DFT results

amorphous In-Ga-Zn oxide (In:Ga:Zn = 4:1:1), O atom (bonded to 2 In and 1 Ga at 1.85 to 2.12 Å), defect-free, quenched sample 1; HSE06 on r²SCAN geometries (remark: such values missed their lab check; a learned potential made the glass); ¹⁷O quadrupole coupling constant (C_Q): 4.08 MHz
low-density amorphous InGaZnO<sub>4</sub> (5.24 g/cm³), O atom (bonded to 2 Ga and 2 Zn at 1.82 to 2.20 Å), defect-free, melt-quenched sample 8; HSE06 on r²SCAN geometries (remark: such values missed their lab check; a learned potential made the glass); ¹⁷O quadrupole coupling constant (C_Q): -2.91 MHz
amorphous In-Ga-Zn oxide (In:Ga:Zn = 5:1:6), O atom (bonded to 3 In and 1 Zn; 2.72 Å from the defect) at interstitial H (charge +1; as a hydroxyl; nearest metals Zn at 2.3 Å, Zn at 2.5 Å, In at 2.5 Å, In at 2.7 Å and In at 2.9 Å); LAK on r²SCAN geometries (remark: such values missed their lab check; a learned potential made the glass; the sign means little, as η is near 1); ¹⁷O quadrupole coupling constant (C_Q): 1.38 MHz
non-crystalline In–Ga–Zn oxide with [In]:[Ga]:[Zn] = 3:1:2, O atom (bonded to 2 In and 1 Zn; 3.80 Å from the defect) at an O vacancy holding one H (charge +1; as H on metal; the missing O was bonded to 3 In and 1 Zn; nearest metals Zn at 1.7 Å, In at 2.2 Å, In at 2.5 Å, In at 2.6 Å and In at 3.4 Å); r2SCAN meta-GGA (remark: such values missed their lab check; a learned potential made the glass; includes a lasting rearrangement of the glass); ¹⁷O quadrupole coupling constant (C_Q): 5.50 MHz; EFG tensor asymmetry: 0.85
amorphous Ga-Zn-O with Ga:Zn = 1:5, O atom (bonded to 2 Ga and 1 Zn; 2.53 Å from the defect) at an O vacancy (charge +2; the missing O was bonded to 1 Ga and 3 Zn; nearest metals Zn at 2.3 Å, Zn at 2.4 Å, Ga at 2.7 Å, Zn at 2.7 Å and Zn at 3.2 Å); r2SCAN meta-GGA (remark: such values missed their lab check; a learned potential made the glass); ¹⁷O quadrupole coupling constant (C_Q): 4.15 MHz; EFG tensor asymmetry: 0.54
non-crystalline In–Ga–Zn oxide with [In]:[Ga]:[Zn] = 1:1:4, O atom (neighbours Zn at 1.91 Å (which has 4 O), Zn at 1.98 Å (4 O), Zn at 1.99 Å (4 O); 3.39 Å from the defect) at an O vacancy holding one H (charge -1; as H on metal; the missing O was bonded to 1 In and 2 Zn; nearest metals Zn at 1.9 Å, Zn at 1.9 Å, In at 2.5 Å, Zn at 3.0 Å and Ga at 3.1 Å); r2SCAN meta-GGA (remark: such values missed their lab check; a learned potential made the glass; metals trap two of the electrons, and in HSE06 such forms are almost never as stable as charge +1; includes a lasting rearrangement of the glass); ¹⁷O quadrupole coupling constant (C_Q): 3.85 MHz; EFG tensor asymmetry: 0.48
amorphous In-Ga-Zn oxide (In:Ga:Zn = 5:1:3), O atom (neighbours Ga at 1.84 Å (which has 4 O), Zn at 1.96 Å (4 O), In at 2.01 Å (5 O); 2.9 Å from the defect) at an O vacancy holding one H (charge +1; as H on metal; the missing O was bonded to 2 In and 2 Zn; nearest metals Zn at 1.7 Å, In at 2.5 Å, In at 2.7 Å, Zn at 2.8 Å and Ga at 3.1 Å); HSE06 on r²SCAN geometries (remark: such values missed their lab check; a learned potential made the glass; includes a lasting rearrangement of the glass); ¹⁷O quadrupole coupling constant (C_Q): 4.93 MHz; EFG tensor asymmetry: 0.49
non-crystalline In–Ga–Zn oxide with [In]:[Ga]:[Zn] = 1:1:2, O atom (bonded to 1 In and 2 Zn; 2.67 Å from the defect) at an O vacancy holding two H (charge +2; as one H on metal and a hydroxyl; the missing O was bonded to 2 In and 2 Zn; nearest metals In at 2.0 Å, Zn at 2.5 Å, In at 2.8 Å, Zn at 3.1 Å and Zn at 3.5 Å); r2SCAN meta-GGA (remark: such values missed their lab check; a learned potential made the glass); ¹⁷O quadrupole coupling constant (C_Q): 5.01 MHz; EFG tensor asymmetry: 0.21
amorphous In-Ga-Zn oxide (In:Ga:Zn = 3:2:1), O atom (bonded to 3 In and 1 Ga; 2.57 Å from the defect) at an O vacancy holding one H (charge +1; as H on metal; the missing O was bonded to 2 In and 2 Ga; nearest metals In at 2.0 Å, Ga at 2.3 Å, In at 2.3 Å, Ga at 2.4 Å and In at 2.9 Å); LAK on r²SCAN geometries (remark: such values missed their lab check; a learned potential made the glass; the sign means little, as η is near 1); ¹⁷O quadrupole coupling constant (C_Q): 1.62 MHz
amorphous In-Zn oxide (In:Zn = 1:1), O atom (bonded to 3 In and 1 Zn; 3.27 Å from the defect) at interstitial H (charge -1; as H on metal; nearest metals Zn at 1.7 Å, In at 1.8 Å, Zn at 2.7 Å, Zn at 2.8 Å and Zn at 2.8 Å); LAK on r²SCAN geometries (remark: such values missed their lab check; a learned potential made the glass; usually not the lowest form at this charge); ¹⁷O quadrupole coupling constant (C_Q): -2.49 MHz
amorphous In-Zn oxide (In:Zn = 1:3), O atom (bonded to 2 In and 2 Zn; 2.80 Å from the defect) at an O vacancy (charge +2; the missing O was bonded to 1 In and 4 Zn; nearest metals Zn at 2.0 Å, Zn at 2.0 Å, In at 2.3 Å, Zn at 2.8 Å and Zn at 2.9 Å); r2SCAN meta-GGA (remark: such values missed their lab check; a learned potential made the glass); ¹⁷O quadrupole coupling constant (C_Q): 2.35 MHz; EFG tensor asymmetry: 0.42
amorphous In-Ga-Zn oxide (In:Ga:Zn = 1:3:6), O atom (bonded to 4 Zn; 3.56 Å from the defect) at an O vacancy (charge +2; the missing O was bonded to 1 Ga and 3 Zn; nearest metals Zn at 2.1 Å, Ga at 2.3 Å, Zn at 2.5 Å, Zn at 2.6 Å and Zn at 3.1 Å); r2SCAN meta-GGA (remark: such values missed their lab check; a learned potential made the glass; includes a lasting rearrangement of the glass); ¹⁷O quadrupole coupling constant (C_Q): 2.27 MHz; EFG tensor asymmetry: 0.72
non-crystalline In–Ga–Zn oxide with [In]:[Ga]:[Zn] = 2:3:1, O atom (bonded to 1 In and 3 Ga at 1.84 to 2.25 Å), defect-free, melt-quenched sample 1; HSE06 on r²SCAN geometries (remark: such values missed their lab check; a learned potential made the glass); ¹⁷O quadrupole coupling constant (C_Q): 3.44 MHz
amorphous In-Ga-Zn oxide (In:Ga:Zn = 2:1:2), O atom (bonded to 2 In and 1 Zn; 3.56 Å from the defect) at an O vacancy holding two H (charge +2; as one H on metal and a hydroxyl; the missing O was bonded to 2 In and 2 Zn; nearest metals In at 2.2 Å, In at 2.6 Å, Zn at 2.7 Å, Zn at 3.0 Å and In at 3.8 Å); LAK on r²SCAN geometries (remark: such values missed their lab check; a learned potential made the glass; the structure isn't a minimum in HSE06); ¹⁷O quadrupole coupling constant (C_Q): 5.37 MHz
amorphous In-Ga-Zn oxide (In:Ga:Zn = 1:3:2), O atom (bonded to 1 Ga and 3 Zn; 3.62 Å from the defect) at an O vacancy holding one H (charge -1; as H on metal; the missing O was bonded to 1 In, 1 Ga and 2 Zn; nearest metals Ga at 1.5 Å, Zn at 1.9 Å, Zn at 2.6 Å, In at 2.7 Å and Ga at 3.6 Å); LAK on r²SCAN geometries (remark: such values missed their lab check; a learned potential made the glass; it may ionize in a larger cell; metals trap two of the electrons, and in HSE06 such forms are almost never as stable as charge +1; the sign means little, as η is near 1); ¹⁷O quadrupole coupling constant (C_Q): -1.99 MHz
amorphous In-Zn oxide (In:Zn = 5:1), O atom (bonded to 3 In; 3.35 Å from the defect) at an O vacancy (charge 0; the missing O was bonded to 4 In; nearest metals In at 2.1 Å, In at 2.2 Å, In at 2.6 Å, In at 2.7 Å and Zn at 3.3 Å); LAK on r²SCAN geometries (remark: such values missed their lab check; a learned potential made the glass; the structure isn't a minimum in HSE06); ¹⁷O quadrupole coupling constant (C_Q): 3.70 MHz
non-crystalline In–Ga–Zn oxide with [In]:[Ga]:[Zn] = 10:1:1, O atom (bonded to 3 In; 3.88 Å from the defect) at interstitial H (charge -1; as H on metal; nearest metals In at 1.9 Å, In at 1.9 Å, In at 2.4 Å, Zn at 2.7 Å and In at 3.0 Å); LAK on r²SCAN geometries (remark: such values missed their lab check; a learned potential made the glass; usually not the lowest form at this charge); ¹⁷O quadrupole coupling constant (C_Q): 5.62 MHz
am-In<sub>2</sub>O<sub>3</sub>, O atom (bonded to 3 In; 3.85 Å from the defect) at an O vacancy (charge 0; the missing O was bonded to 4 In; nearest metals In at 1.8 Å, In at 2.0 Å, In at 2.6 Å, In at 3.0 Å and In at 3.7 Å); LAK on r²SCAN geometries (remark: such values missed their lab check; a learned potential made the glass; it may ionize in a larger cell); ¹⁷O quadrupole coupling constant (C_Q): 4.57 MHz
amorphous In-Ga-O with In:Ga = 1:5, O atom (bonded to 3 Ga at 1.81 to 1.98 Å) (the higher in coupling of 2 such), defect-free, melt-quenched sample 2; r2SCAN meta-GGA (remark: such values missed their lab check; a learned potential made the glass); ¹⁷O quadrupole coupling constant (C_Q): 3.64 MHz; EFG tensor asymmetry: 0.70
amorphous In-Ga-Zn oxide (In:Ga:Zn = 2:1:1), O atom (bonded to 1 In, 1 Ga and 1 Zn; 3.32 Å from the defect) at interstitial H (charge -1; as H on metal; nearest metals Zn at 1.7 Å, In at 2.0 Å, Ga at 2.7 Å, In at 3.2 Å and In at 3.3 Å); r2SCAN meta-GGA (remark: such values missed their lab check; a learned potential made the glass; usually not the lowest form at this charge); ¹⁷O quadrupole coupling constant (C_Q): 4.79 MHz; EFG tensor asymmetry: 0.39
amorphous In-Ga oxide (In:Ga = 3:1), O atom (bonded to 1 In and 2 Ga; to 2 In and 2 Ga without the defect; 3.65 Å from the defect) at interstitial H (charge -1; as a hydroxyl; nearest metals In at 2.6 Å, In at 2.6 Å, In at 2.7 Å, Ga at 2.8 Å and Ga at 2.9 Å); r2SCAN meta-GGA (remark: such values missed their lab check; a learned potential made the glass; it may ionize in a larger cell; metals trap two of the electrons, and in HSE06 such forms are almost never as stable as charge +1); ¹⁷O quadrupole coupling constant (C_Q): 3.53 MHz; EFG tensor asymmetry: 0.14
non-crystalline In–Ga–Zn oxide with [In]:[Ga]:[Zn] = 1:2:1, O atom (bonded to 1 In, 1 Ga and 1 Zn; to 1 In, 1 Ga and 2 Zn without the defect; 3.55 Å from the defect) at interstitial H (charge +1; as a hydroxyl; nearest metals Ga at 2.4 Å, Ga at 2.4 Å, Zn at 2.4 Å, Ga at 2.7 Å and Zn at 2.8 Å); HSE06 on r²SCAN geometries (remark: such values missed their lab check; a learned potential made the glass); ¹⁷O quadrupole coupling constant (C_Q): 4.57 MHz
amorphous In-Ga-O with In:Ga = 1:1, O atom (bonded to 1 In and 3 Ga; 2.71 Å from the defect) at interstitial H (charge -1; as H on metal; nearest metals Ga at 1.6 Å, Ga at 2.5 Å, Ga at 2.5 Å, In at 2.9 Å and Ga at 3.2 Å); HSE06 on r²SCAN geometries (remark: such values missed their lab check; a learned potential made the glass; usually not the lowest form at this charge; the sign means little, as η is near 1); ¹⁷O quadrupole coupling constant (C_Q): -2.85 MHz
amorphous In-Zn-O with In:Zn = 1:5, O atom (bonded to 3 In and 1 Zn; 2.89 Å from the defect) at an O vacancy holding two H (charge +2; as one H on metal and a hydroxyl; the missing O was bonded to 1 In and 3 Zn; nearest metals Zn at 1.9 Å, Zn at 2.2 Å, In at 2.3 Å, Zn at 2.8 Å and Zn at 3.1 Å); r2SCAN meta-GGA (remark: such values missed their lab check; a learned potential made the glass); ¹⁷O quadrupole coupling constant (C_Q): 3.02 MHz; EFG tensor asymmetry: 0.63
amorphous Ga-Zn oxide (Ga:Zn = 2:1), O atom (bonded to 1 Ga and 2 Zn at 1.82 to 1.94 Å), defect-free, quenched sample 1; r²SCAN with semicore states (remark: such values missed their lab check; a learned potential made the glass); ¹⁷O quadrupole coupling constant (C_Q): 4.47 MHz
amorphous In-Ga-O with In:Ga = 1:2, O atom (bonded to 1 In and 2 Ga at 1.80 to 2.11 Å), defect-free, melt-quenched sample 2; HSE06 on r²SCAN geometries (remark: such values missed their lab check; a learned potential made the glass); ¹⁷O quadrupole coupling constant (C_Q): -4.31 MHz
non-crystalline In–Ga–Zn oxide with [In]:[Ga]:[Zn] = 2:2:1, O atom (bonded to 1 In, 1 Ga and 1 Zn at 1.83 to 2.07 Å), defect-free, melt-quenched sample 7; r²SCAN with semicore states (remark: such values missed their lab check; a learned potential made the glass); ¹⁷O quadrupole coupling constant (C_Q): 4.32 MHz
non-crystalline In–Ga–Zn oxide with [In]:[Ga]:[Zn] = 4:2:3, O atom (bonded to 2 In and 2 Zn; 3.84 Å from the defect) at interstitial H (charge -1; as a hydroxyl; nearest metals Zn at 2.3 Å, Ga at 2.5 Å, Zn at 2.6 Å, In at 2.8 Å and Zn at 2.9 Å); LAK on r²SCAN geometries (remark: such values missed their lab check; a learned potential made the glass; it may ionize in a larger cell; metals trap two of the electrons, and in HSE06 such forms are almost never as stable as charge +1; includes a lasting rearrangement of the glass); ¹⁷O quadrupole coupling constant (C_Q): 2.17 MHz
non-crystalline In–Ga–Zn oxide with [In]:[Ga]:[Zn] = 2:1:3, O atom (bonded to 2 In and 2 Zn at 2.02 to 2.22 Å), defect-free, melt-quenched sample 1; LAK on r²SCAN geometries (remark: such values missed their lab check; a learned potential made the glass); ¹⁷O quadrupole coupling constant (C_Q): 2.87 MHz